Simulation summary

According to PBEsol on rescaled r²SCAN geometries, a free-standing 1.71 nm thick (0001) film of Ru (P63/mmc) (8 atomic layers, with 7.9 F atoms/nm² adsorbed in an ordered layer on the top face, 300 K, current along [1-100]) (remark: not checked against measurements) has a Sharvin conductance per unit width with EF shifted by -0.2 eV of 30.4 G₀/nm, a Sharvin conductance per unit width with EF shifted by -0.1 eV of 30.6 G₀/nm, a Sharvin conductance per unit width with EF shifted by +0.1 eV of 30.4 G₀/nm and a Sharvin conductance per unit width with EF shifted by +0.2 eV of 31.7 G₀/nm.
At the PBEsol + non-self-consistent spin-orbit coupling on rescaled r²SCAN geometries level, a freestanding 1.17 nm (110) film of Nb (Im-3m) (number of atomic layers: 5, T: 300 K, transport axis: [1-1-1]) (remark: not checked against measurements) shows a Sharvin conductance per unit width with EF shifted by -0.2 eV of 23.4 G₀/nm, a Sharvin conductance per unit width with EF shifted by -0.1 eV of 22.6 G₀/nm, a Sharvin conductance per unit width with EF shifted by +0.1 eV of 19.3 G₀/nm and a Sharvin conductance per unit width with EF shifted by +0.2 eV of 18.7 G₀/nm.
According to RPBE on rescaled r²SCAN geometries, a free-standing 1.17 nm thick (010) film of NiSi (Pnma) (7 atomic layers, with 3.5 H atoms/nm² adsorbed in an ordered layer on the top face, 300 K, current along [001]) (remark: not checked against measurements) has a Sharvin conductance per unit width with EF shifted by -0.2 eV of 5.47 G₀/nm, a Sharvin conductance per unit width with EF shifted by -0.1 eV of 5.43 G₀/nm, a Sharvin conductance per unit width with EF shifted by +0.1 eV of 5.53 G₀/nm and a Sharvin conductance per unit width with EF shifted by +0.2 eV of 4.91 G₀/nm.
At the RPBE on rescaled r²SCAN geometries level, a freestanding 0.24 nm (111) film of Ag (Fm-3m) (1 atom thick, at 300 K, current in the [1-21] direction) (remark: not checked against measurements) shows a Sharvin conductance per unit width with EF shifted by -0.2 eV of 2.75 G₀/nm, a Sharvin conductance per unit width with EF shifted by -0.1 eV of 2.79 G₀/nm, a Sharvin conductance per unit width with EF shifted by +0.1 eV of 2.87 G₀/nm and a Sharvin conductance per unit width with EF shifted by +0.2 eV of 2.90 G₀/nm.
At the r²SCAN level, a freestanding 1.78 nm (101) film of tungsten silicide (WSi2) (I4/mmm) (18 atomic planes, Si termination top and bottom, bulk-truncated d12(Si–W) = 0.99 Å, 300 K, I ∥ [010]) (remark: not checked against measurements) shows a ballistic conductance divided by width (Gb/W) of 8.81 G₀/nm, a specific ballistic conductance Gb/A of 0.383 ×10¹⁵ S/m², a conductance per unit cross section relative to bulk in the ballistic limit of 2.97 and a σ/σ_bulk (same constant τ) of 1.64.
According to PBEsol + non-self-consistent spin-orbit coupling on rescaled r²SCAN geometries, a freestanding 0.62 nm (110) film of ruthenium silicide (RuSi) (Pm-3m) (number of atomic layers: 3, T: 300 K, transport axis: [001]) (remark: not checked against measurements) has a Sharvin conductance per unit width with EF shifted by -0.2 eV of 7.91 G₀/nm, a Sharvin conductance per unit width with EF shifted by -0.1 eV of 7.88 G₀/nm, a Sharvin conductance per unit width with EF shifted by +0.1 eV of 7.95 G₀/nm and a Sharvin conductance per unit width with EF shifted by +0.2 eV of 7.57 G₀/nm.
According to PBEsol on rescaled r²SCAN geometries, a freestanding 0.7 nm (110) film of Ta (Im-3m) (slab of 3 atomic layers, ordered N adlayer (6.5 atoms/nm²) on the top surface, 300 K, transport along [1-1-1]) (remark: not checked against measurements) has a ballistic conductance divided by width (Gb/W) of 7.96 G₀/nm, a specific ballistic conductance Gb/A of 0.886 ×10¹⁵ S/m², a conductance per unit cross section relative to bulk in the ballistic limit of 0.492, a σ/σ_bulk (same constant τ) of 0.278 and a ballistic conductance normalised by that of the bare film for the same transport direction of 0.608.
At the PBEsol on rescaled r²SCAN geometries level, a free-standing 4.01 nm thick (111) film of Al3Sc (Pm-3m) (17 atomic layers, 300 K, current along [10-1]) (remark: not checked against measurements) shows a Sharvin conductance per unit width with EF shifted by -0.2 eV of 22.2 G₀/nm, a Sharvin conductance per unit width with EF shifted by -0.1 eV of 21.3 G₀/nm, a Sharvin conductance per unit width with EF shifted by +0.1 eV of 19.8 G₀/nm and a Sharvin conductance per unit width with EF shifted by +0.2 eV of 19.6 G₀/nm.
At the RPBE on rescaled r²SCAN geometries level, a freestanding 1.05 nm (110) film of RhAl intermetallic (Pm-3m) (slab of 5 atomic layers, ordered O adlayer (8 atoms/nm²) on the top surface, 300 K, transport along [1-10]) (remark: not checked against measurements) shows a ballistic conductance divided by width (Gb/W) of 4.12 G₀/nm, a specific ballistic conductance Gb/A of 0.299 ×10¹⁵ S/m², a conductance per unit cross section relative to bulk in the ballistic limit of 0.713, a σ/σ_bulk (same constant τ) of 0.430 and a ballistic conductance normalised by that of the bare film for the same transport direction of 0.781.
According to r²SCAN, a freestanding 2.23 nm (110) film of Mo (Im-3m) (number of atomic layers: 10, T: 300 K, transport axis: [1-1-1]) (remark: not checked against measurements) has a ballistic conductance divided by width (Gb/W) of 35.7 G₀/nm, a specific ballistic conductance Gb/A of 1.24 ×10¹⁵ S/m², a conductance per unit cross section relative to bulk in the ballistic limit of 1.03 and a σ/σ_bulk (same constant τ) of 0.894.
According to PBEsol + non-self-consistent spin-orbit coupling on rescaled r²SCAN geometries, a freestanding 1.11 nm (100) film of iridium silicide (IrSi) (Pnma) (12 atomic planes, Si termination top and bottom, bulk-truncated d12(Si–Ir) = 1.00 Å, 300 K, I ∥ [010]) (remark: not checked against measurements) has a Sharvin conductance per unit width with EF shifted by -0.2 eV of 7.05 G₀/nm, a Sharvin conductance per unit width with EF shifted by -0.1 eV of 7.98 G₀/nm, a Sharvin conductance per unit width with EF shifted by +0.1 eV of 8.20 G₀/nm and a Sharvin conductance per unit width with EF shifted by +0.2 eV of 7.59 G₀/nm.
According to r²SCAN, a freestanding 1.06 nm (110) film of IrAl intermetallic (Pm-3m) (slab of 5 atomic layers, ordered N adlayer (7.9 atoms/nm²) on the top surface, 300 K, transport along [1-10]) (remark: not checked against measurements; the adsorbed layer is unstable against desorbing as molecules) has a ballistic conductance divided by width (Gb/W) of 5.66 G₀/nm, a specific ballistic conductance Gb/A of 0.414 ×10¹⁵ S/m², a conductance per unit cross section relative to bulk in the ballistic limit of 1.35, a σ/σ_bulk (same constant τ) of 1.04 and a ballistic conductance normalised by that of the bare film for the same transport direction of 0.784.